PET-MAD-S 1.6 (machine-learned potential) run on In2GaPSb2 (space group I-4m2) finished: volume = 29.7 Å³/atom
r2SCAN meta-GGA run on Ru3RhAl4 (space group Im-3m) finished: bulk modulus = 220 GPa
DFT (PBE) run on GeSi11 (space group P3m1), As substituting for Si (site 3 of 11), 1 in 33 finished: theoretical gap between filled and empty levels = 0.000 eV
SevenNet-0 (machine-learned potential) run on MgZn3O4 (space group I-42m), neutral Mg-on-Zn antisite (site 1 of 2), under +2.4% of biaxial strain in the (001) plane, 32-atom cell, from the pure elements finished: defect formation energy = -2.38 eV
PET-OMat-S (machine-learned potential) run on CoNiAl2 (space group P21) finished: energy of formation = -0.52 eV/atom
DFT (PBEsol) run on ordered Sc0.5In0.5N (space group C2/m) (remark: doubtful) finished: mean electron mass = 0.43 m_e
DFT (PBEsol) run on phenacite-type germanium(IV) nitride, neutral Ge self-interstitial, supercell size: 28 atoms, chemical potential limit: Ge-rich (remark: doubtful: it includes the strain energy of another functional's geometry) finished: defect formation energy = 4.20 eV
PBE+D3 run on In2GaAlN4 (space group Cm), neutral In-on-Ga antisite (site 1 of 2), 32-atom cell, from the pure elements (remark: doubtful: it includes the strain energy of another functional's geometry) finished: defect formation energy = 0.77 eV